Calculations on V_O defect in a stack of m-HfO$_2$(010) sandwiched between TiN(001) electrodes, with added O at an areal density of 3.7 nm⁻² (within the monoclinic HfO$_2$ layer, d = 4.7 Å from the electrode's outermost plane, interface 1, 3 Hf neighbours, 9.4×10¹³ cm^-2) with LAK (remark: one site in one model; includes a wider rearrangement of the stack; not checked against measurements) yield an E$_{form}$ (E$_F$ = electrode Fermi level, μ referenced to molecular O$_2$) of 4.86 eV, an E$_{scav}$ of this O onto an interior N site of the electrode, that N pushed towards or into the interface (negative = favourable) of 6.13 eV, an energy to transfer this site's O onto an already vacant N site of the electrode (negative if energetically favourable) of 0.67 eV and a relocation energy of oxygen from this site to the nearest interface (negative if favorable) of 2.58 eV.